Task: estimate the DFT (PBEsol) result for a neutral missing O atom (VO) (site 2 of 6) in CaZn$_{5}$O$_{6}$ in P3m1 (36-atom host supercell, chemical potentials taken from the elemental phases).
Answer: defect formation enthalpy ΔH$_{f}$ 3.9 eV

Task: estimate the DFT (PBE) result for Hf$_{2}$Zr$_{3}$C$_{2}$N$_{3}$ in Immm.
Answer: electronic density of states near the Fermi level (within about 0.2 eV) 0.247 states/eV per atom

Q: What does r2SCAN meta-GGA give for Zn incorporated on the Hg sublattice (ZnHg) (site 4 of 4) in ordered Cd$_{0.2}$Hg$_{0.8}$Se$_{0.8}$Te$_{0.2}$ in Imm2 (1 out of 12) (remark: doubtful: it includes the strain energy of another functional's geometry)?
A: The substitutional energy is -1.1 eV.

Q: What does rVV10 give for the Cu2Sb-type MnAlGe(100) surface (3.8 Å thick layer) (remark: doubtful: it includes the strain energy of another functional's geometry)?
A: The surface energy γ is 1.4 J/m2.